electron attachment to an isolated Ge(OH)₂ molecule with dissociation into neutral Ge(OH) and the OH⁻ anion
functional: ωB97M-V//ωB97X-D3(BJ)
remark: not checked against measurements
thermochemical threshold at 0 K: 2.81 eV